Calculated properties

reaction Ru(tmm)(CO)3* + O* → Ru(CH2C(CH)CH2)(CO)3* + OH* on Ru(10-15), tmm: trimethylenemethane by harmonic transition-state theory on r2SCAN+rVV10//rev-vdW-DF2 (remark: the same calculation in rev-vdW-DF2 missed its lab check on barriers; a lower path, on which other bonds change too, may exist; only an estimate, as no saddle converged) → log10 of the site-normalized forward rate constant in s⁻¹ at unit coverages, 200 °C -3.2, log10 of the site-normalized forward rate constant in s⁻¹ at unit coverages, 300 °C -0.3, log10 of the site-normalized forward rate constant in s⁻¹ at unit coverages, 400 °C 1.7, log10 of the reverse rate coefficient in s⁻¹ per surface site at 300 °C, for unit coverages of the reacting species -3.5
Mo(110): AlH₂(N(CH₃)₃)* -> AlH(N(CH₃)₃)* + H* by RPBE//rev-vdW-DF2 (remark: no saddle, as the path falls straight to the products; further bonds break past the saddle) → ΔE_max of the proposed path vs. adsorbed reactant 0.06 eV
amorphous HfO₂ with 6.7×10¹⁴ OH/cm², reaction HfCl4 → HfCl3* + Cl* at a full inhibitor layer of methanesulfonic acid (bound by MeSO3H + OH* → CH3SO3* + H2O; 4.2 per nm²), less one molecule per cell,, 1.19 nm² surface unit cell, gas-phase pressure of 10 Pa by transition-state theory on r2SCAN+rVV10 (remark: not checked against measurements; one patch of a glass that a learned potential made; other bonds change too; the product can fall back, so it assumes a further step that takes 1 s; the reference layer relaxed to a lower form; with estimated vibrations) → lg(r_net / s⁻¹) per site, competing pathways excluded, T = 150 °C -9.1, lg(r_net / s⁻¹) per site, competing pathways excluded, T = 250 °C -9.0, lg(r_net / s⁻¹) per site, competing pathways excluded, T = 350 °C -9.7
the hcp Ru(0001) / 2 atomic planes of bcc Ta(110) / hcp Ru(0001) junction, listed from the bottom up, matched at 11:9:11 surface cells, strained by up to 0.1%, each crystal's close-packed rows turned from the last one's by 5° then 5° by r²SCAN (remark: an idealized interface) → interfacial separation between Ta and the overlying Ru 2.27 Å, minimum Ta–Ru distance between the Ta and the top Ru 2.58 Å
Si(100)-(2×1), with one H on each dimer atom, etch step (*Ge)2(*GeH)SiF + HF(g) → (*Ge)2SiF2 + *GeH2 (HF breaking the Si-Ge dimer bond; Ge in place of three of the site's Si neighbours), 1.18 nm² cell by ωB97M-V//r2SCAN+rVV10 (remark: not checked against measurements) → adsorption energy E_ads prior to reaction, with negative values for exothermic adsorption -0.30 eV, product energy with respect to the separated reactants -1.48 eV
amorphous indium-gallium oxide (1:5 In:Ga), Ga atom (neighbours O at 1.82, 1.90, 1.97 and 1.98 Å; H at 1.74 Å; nearest metal Ga at 2.79 Å; 1.74 Å from the defect) at interstitial H (charge -1; as H on metal; nearest metals Ga at 1.7 Å, In at 2.0 Å, Ga at 3.1 Å, Ga at 3.2 Å and Ga at 3.2 Å) by r2SCAN ΔSCF (remark: not checked against measurements; a learned potential made the glass; usually not the lowest form at this charge; includes a lasting rearrangement of the glass; without the cell's charged background, about 0.2 eV higher per unit of positive charge) → Ga 2p BE shift vs. mean Ga BE of the defect-free film -0.52 eV
amorphous InGaZnO4 (cooled at 270 K/ps), Ga atom (neighbours O at 1.87, 1.90, 1.94 and 2.04 Å; H at 1.70 Å; nearest metal Ga at 3.04 Å; 1.7 Å from the defect) at an O vacancy holding two H (charge 0; as two H on metals; the missing O was bonded to 2 In and 2 Ga; nearest metals Ga at 1.8 Å, In at 2.1 Å, Ga at 2.4 Å, In at 2.5 Å and In at 3.6 Å) by r²SCAN (remark: such values missed their lab check; a learned potential made the glass) → ⁷¹Ga quadrupole coupling C_Q (eQV_zz/h) 14.6 MHz, asymmetry parameter η of the electric field gradient tensor 0.61
gaseous Nb(NH2), name: amidoniobium by ωB97X-D3(BJ) → Nb partial atomic charge (Hirshfeld) 0.20 e, Hirshfeld charge of the amido ligand -0.20 e, Hirshfeld spin density on Nb 3.93, sum of Hirshfeld atomic spin populations over the amido ligand 0.07
the aqueous equilibrium [Pb(NH3)(H2O)5]²⁺ + NH3 ⇌ [Pb(NH3)2(H2O)2]²⁺ + 3 H2O by PBE0-D3(BJ)/SMD//B3LYP-D4 with no outer waters (remark: the same calculation in ωB97M-V/SMD missed its lab check; the method's mean absolute error on like measurements is 8.8 log units) → log10 of the association constant at 25 °C 6.1
electron-induced loss of a singly charged iodine cation from gas-phase SnI₄ leaving neutral SnI₃ and 2 free electrons by PBE0-D3(BJ)//ωB97X-D3(BJ) (remark: not checked against measurements) → thermochemical threshold at 0 K 12.62 eV
α-AlF3(01-12) at its sixfold site, ligand transfer F* + Hacac → acac* + HF, which hands acac to a top Al atom (originally bonded to 6 F), 1.92 nm² cell by ωB97M-V//r2SCAN+rVV10 (remark: r2SCAN+rVV10 missed its lab check on barriers; a lower path may exist; the barrier may be largely the molecule's release from another site) → activation energy E_a, referenced to the adsorbed state 2.16 eV, relative energy of the transition state, with the separated reactants as zero -0.22 eV, transition-state energy relative to the adsorbed products 2.05 eV
gas-phase reaction ReO3Et → ReO3 + Et by r2SCAN-D4//PBE0-D3(BJ) → enthalpy of bond dissociation at 298 K 314.2 kJ mol⁻¹
cristobalite-like germanium diselenide [No. 122], tungsten on the germanium site by HSE06 (remark: spin-orbit coupling matters here, and is left out; less sure for a partly filled d or f shell; a charge may not be stable; the host's gap may be too narrow) → (+2/+1) level relative to the valence band maximum 0.10 eV, (+2/+1) level's depth below the conduction band minimum 2.37 eV
a free-standing (001) film of 10 cation layers cut from rutile (P42/mnm) TiO2, 2×2 cell, with 4 NH3 taken up on each face per 84 Å² cell by r2SCAN+rVV10 (remark: not checked against measurements) → Δd_1,2/d_bulk (cation layers counted from the surface, average of both surfaces) -32.6 %, Δd_2,3/d_bulk (cation layers counted from the surface, average of both surfaces) 28.9 %, Δd_3,4/d_bulk (cation layers counted from the surface, average of both surfaces) -22.2 %, Δd_4,5/d_bulk (cation layers counted from the surface, average of both surfaces) 21.6 %, Δd_5,6/d_bulk (cation layers counted from the surface, average of both surfaces) -19.5 %
amorphous In-Ga-Zn oxide (In:Ga:Zn = 4:2:3), Ga atom (bonded to 5 O at 1.86 to 2.13 Å), defect-free, quenched sample 6 by r²SCAN (remark: such values missed their lab check; a learned potential made the glass) → ⁷¹Ga quadrupole coupling C_Q (eQV_zz/h) -18.5 MHz, asymmetry parameter η of the electric field gradient tensor 0.33
osmium [No. 194], freestanding 0.96-nm-diameter nanowire oriented along the [2-1-10] direction, 14-atom repeat unit by r²SCAN (remark: magnetic here, unlike the bulk, perhaps spuriously; functionals differ widely on its moments; another spin state competes) → density of states at the Fermi level 1.05 states/(eV atom)
single copper adatom on copper (100) with indium on a quarter of the top-layer lattice sites by r2SCAN+rVV10 (remark: this method missed its lab check on metal adatoms; the added element's arrangement is assumed; one such structure, met by chance) → E_ads relative to the isolated atom, incorporated or surface-restructured configuration -3.321 eV
tungsten [No. 229], uniaxial deformation normal to the (110) planes, Poisson effect suppressed by PBEsol (remark: past the first instability in r2SCAN) → true stress σ at a tensile strain of 24% 55.0 GPa, true stress σ at a tensile strain of 27% 55.6 GPa, true stress σ at a tensile strain of 30% 55.2 GPa, true stress σ at a tensile strain of 33% 54.2 GPa
product complex of the gas-phase abstraction Ru(C2H5)Cp(CO)2 + OH → Ru(CH3CH)Cp(CO)2 + H2O, multiplicity = 2 by ωB97M-V//ωB97X-D3(BJ) (remark: not checked against measurements) → H − H(separated reactants) at 298 K -111.1 kJ mol⁻¹
zinc-blende ZnSe [No. 216], phosphorus interstitial by HSE06 → shortest P–Se bond length, q = +3 2.30 Å, shortest P–Zn bond length, q = +1 2.24 Å, shortest P–Se bond length, q = 0 2.20 Å, shortest P–Zn bond length, q = -1 2.25 Å
a-InGaZnO (In:Ga:Zn = 2:3:1), Zn atom (neighbours O at 1.99, 2.00, 2.06, 2.19 and 2.22 Å; nearest metal Zn at 2.76 Å), quenched structure 2, no defects by LAK ΔSCF on r2SCAN geometries (remark: not checked against measurements; a learned potential made the glass) → Zn 2p BE shift vs. mean Zn BE of the defect-free film -0.02 eV
rutile TiO₂ with 2 Ga_Ti and 1 V_O per 8-f.u. cell, coherent (110) epitaxy on IrO₂, most stable of the configurations tested, P1, ideal rutile setting with a ≤ b by PBEsol on r2SCAN+rVV10 geometries (remark: not checked against measurements; for one orientation of the dopants) → site-averaged aa component of the O Born effective charge tensor -2.66 e, average Born effective charge of O along the b axis -2.80 e, average Born effective charge of O along the c axis -3.09 e
reaction Ti(C2H4)CpCl2* → TiCpCl2* + C2H4* on Al-terminated γ-TiAl(110) by RPBE//rev-vdW-DF2 → activation energy (E_a) relative to the adsorbed reactant state 0.23 eV
amorphous gallium-zinc oxide (2:1 Ga:Zn), O atom (bonded to 3 Ga at 1.90 to 2.00 Å), quenched structure 1, no defects by LAK on r2SCAN geometries (remark: such values missed their lab check; a learned potential made the glass) → C_Q (e²qQ/h) of ¹⁷O 6.41 MHz